hcp Ru(11-21) with a flat, clean surface ((1×1) surface cell) was studied in r2SCAN + Boltzmann transport (remark: this method missed its lab check), where its diffuse scattering fraction 1 - p (0 for specular scattering) equals 0.655, its Δρ·d per surface, thick-film limit, averaged over current directions equals 5.66 μΩ cm nm, its resistivity size-effect coefficient per surface, Δρ × t, thick-film limit, transport along [1-100] equals 7.31 μΩ cm nm, its resistivity size-effect coefficient per surface, Δρ × t, thick-film limit, transport along [11-2-6] equals 4.01 μΩ cm nm, its diffuse scattering fraction 1 - p before relaxation (0 for specular scattering) equals 0.634 and its resistivity increase due to surface scattering times film thickness, per surface, for thick films with specularity set to zero equals 8.64 μΩ cm nm.
Within ωB97M-V/SMD//B3LYP-D4 with 12 explicit outer waters plus a DLPNO-CCSD(T) correction found without them, the acid–base equilibrium [Co(NH₃)(H₂O)₅]³⁺ ⇌ H⁺ + [Co(NH₃)(OH)(H₂O)₄]²⁺ in aqueous medium (remark: the same calculation in ωB97M-V/SMD missed its lab check; the method's mean absolute error on like measurements is 1.9 log units; a large T1 diagnostic) is found to have a pKa value at 25 °C of 1.1.
Within HSE06 + Boltzmann transport with a constant mean free path, Rh₃Se₈ in R-3, rhombohedral (r2SCAN-relaxed structure) (remark: not checked against measurements) is found to have a Δρ⊥/ρ0 (orbital, averaged over three axes, Bλ = 100 T·nm) of 0.70 %, a Δρ⊥/ρ0 (orbital, averaged over three axes, Bλ = 1000 T·nm) of 36 %, a longitudinal orbital MR ratio [ρ(B) − ρ(0)]/ρ(0) at Bℓ = 100 T nm, three-axis mean of 0.49 % and a longitudinal orbital MR ratio [ρ(B) − ρ(0)]/ρ(0) at Bℓ = 1000 T nm, three-axis mean of 16 %.
the aqueous oxidation of the Si-Si bond of Si(SiH3)3-SiH3 (a cluster model of silicon) by H2O2 (3 further explicit waters, etchant at 1 mol/L, multistep oxidation) was studied in LC-ωPBE-D3(BJ)/SMD//B3LYP-D4 (remark: this method missed its lab check), where its Gibbs energy change ΔG for forming the prereaction complex from the separated reactants at 25 °C equals 29.9 kJ mol⁻¹, its ΔG of the pre-cleavage intermediate measured from the separated reactants at 25 °C equals 105.8 kJ mol⁻¹, its free energy of the second transition state (Si–O bond forming, Si–Si and O–O bonds breaking, hydrogen transfer) with respect to the isolated reactants at 25 °C equals 148.1 kJ mol⁻¹ and its ΔG(separated reactants → product complex) at 25 °C equals -427.6 kJ mol⁻¹.